Calculated properties

* polar orthorhombic Hf0.5Zr0.5O2(111) thin film (space group Pca2_1) with rhodium (111) top and bottom electrodes shorted together, 6 cation planes thick, ordered alloy, fcc Rh strained to fit the film, abrupt single-domain model, polarization counted from cubic fluorite, with 1/2 O added and 1/2 H added for each outermost cation at its top interface, polarized toward the top interface, at the interface that the polarization points away from: r²SCAN+rVV10 (remark: not checked against measurements) interface distance d from the film's terminal cations to the electrode's first atomic layer 2.88 angstrom, buckling of the first electrode layer 0.15 angstrom, σ_Bader (electrode half next to the interface) 1.04 e/nm², mean Bader charge on the outermost oxygen atoms of the film -1.22 e, maximum height of the film's O atoms above its outermost cation plane 1.00 angstrom
* shorted FeCAP made of (001)-oriented Pca21 ZrO2 and W(110) electrodes, 8 cation planes thick, bcc W strained to fit the film, abrupt single-domain model, polarization counted from cubic fluorite, with 1/2 H added for each outermost cation at its top interface, polarized away from the top interface, at the interface that the polarization points away from: r²SCAN+rVV10 (remark: not checked against measurements) interface distance d from the film's terminal cations to the electrode's first atomic layer 2.82 angstrom, buckling of the first electrode layer 0.24 angstrom, σ_Bader (electrode half next to the interface) 4.57 e/nm², mean Bader charge on the outermost hydrogen atoms of the film -0.47 e, mean Bader charge on the outermost oxygen atoms of the film -1.25 e, maximum height of the film's H atoms above its outermost cation plane 1.69 angstrom
* ferroelectric Pca2_1 Hf0.5Zr0.5O2(001) film sandwiched between Ti-terminated TiN(111) electrodes under short-circuit conditions, 8 cation planes thick, ordered alloy, rock-salt TiN strained to fit the film, abrupt single-domain model, polarization counted from cubic fluorite, with Ru in place of the metal of the electrode's first plane at its top interface, polarized away from the top interface, at the interface that the polarization points away from: r²SCAN+rVV10 (remark: not checked against measurements; the film became distorted at an interface; the film reconstructed here) interface distance d from the film's terminal cations to the electrode's first atomic layer 2.67 angstrom, buckling of the first electrode layer 0.33 angstrom, σ_Bader (electrode half next to the interface) 2.89 e/nm², mean Bader charge on the outermost oxygen atoms of the film -1.23 e, maximum height of the film's O atoms above its outermost cation plane 1.50 angstrom